Simulation summary

1. Al2As6Ga3Sc in P31m, #157: r²SCANh (remark: doubtful: it includes the strain energy of another functional's geometry) mixing energy relative to AlGaAs2 and ScGaAs2 in the P3m1 structure 5.424 meV atom⁻¹